At the HSE06 on r2SCAN+rVV10 geometries level, a freestanding TiO₂ thin film with (100) surfaces and 5 cation layers derived from the orthorhombic α-PbO₂-type structure (Pbcn) (Miller indices referred to a 4.5 × 5.5 × 4.9 Å cell, clean surface) (remark: this method missed its lab check; the k-mesh can miss a band edge) shows an ionization energy from the bulk VBM averaged over both surfaces of 8.95 eV.